First-principles data

Rh₂Ta (Immm, No. 71) | LAK | theoretical band gap 0.00 eV
BGa₃In₄N₈ (P3m1, No. 156) | HSE06 | theoretical band gap 1.24 eV
La8Cu2Ag (C2/m), -2.4% biaxial strain in the (010) plane | r2SCAN | theoretical band gap 0.00 eV
L10 CoPt (P4/mmm, No. 123), ferromagnetic alignment | AM05 | theoretical band gap 0.00 eV [expt.: CoPt (phase not stated): band gap 0 eV (metallic, no gap)]
MoNb₆Ru (Fmmm, No. 69) | PBEsol | theoretical band gap 0.00 eV
AsCr₃ (Pm3̄n, No. 223) | SOGGA | theoretical band gap 0.00 eV
Al₂Co₅Zr (R3̄m, No. 166), in the unit cell of VCo₅Al₂ | HISS (remark: doubtful: the cell isn't fully relaxed) | theoretical band gap 0.00 eV
HfInPt (P6̄2m, No. 189) | AM05 | theoretical band gap 0.00 eV
CaYLi2Pb2 (P-3m1), on the lattice of CaYLi2Sn2 | HSE12s | theoretical band gap 0.00 eV
MoNbTaW (F4̄3m, No. 216), uniaxial [001] strain of +2.25%, laterally clamped | HSE06 | theoretical band gap 0.00 eV
HfSe₈TaZr₂ (P2/m, No. 10), +2.4% strain applied along the [100] axis | optB88-vdW | theoretical band gap 0.00 eV
AlAs₆In₅ (P31m, No. 157) | B1WC | theoretical band gap 0.81 eV